Calculated properties

Crystal  Space group  Case  Theory  Volume [Å³ per atom]
Ni4In7Sb  R3m  +2.4% biaxial strain in the (0001) plane  DFT (PBE)  21
W4S5Se3  Cm  Cm order with 40% unlike pairs  PBE+D3(BJ)  18
NbP  P63/mmc  started as wurtzite  PET-OMAD-S (machine-learned potential)  19
ordered Co2Ge0.5Si0.5  No. 187  -  PET-OMat-S (machine-learned potential)  11